Simulation summary

| Formula | Space group | Case | Theory | Remark | Result |
|---|---|---|---|---|---|
| Pt7Al | Fm-3m | neutral Pt vacancy (next to 12 Pt), 32-atom cell | PBEsol | - | density of states within about 0.4 eV of the Fermi energy 1.039 states/eV per atom |
| PdAuIn4 | P4/mmm | (101) surface, 3.7 Å film | r2SCAN+D3(BJ)-ATM | doubtful | density of states within about 0.2 eV of the Fermi energy 0.491 states/eV per atom |